{"formula": "cubic ordered AlSb0.125As0.875", "sg": "F-43m", "case": "point defect Te_Sb, ordered alloy, elemental reference states for all atomic chemical potentials", "xc": "rev-vdW-DF2 with HSE06 band edges", "remark": "not checked against measurements", "formation energy with Fermi level in mid gap [eV]": -0.56, "most stable charge with Fermi level in mid gap [e]": 1}
{"formula": "rock salt PbSe", "sg": "Fm-3m", "case": "point defect Te_Se, using elemental reference phases for the atomic chemical potentials", "xc": "r2SCAN+rVV10 with HSE06 band edges", "remark": "not checked against measurements", "formation energy with Fermi level in mid gap [eV]": 0.50, "most stable charge with Fermi level in mid gap [e]": 0.00}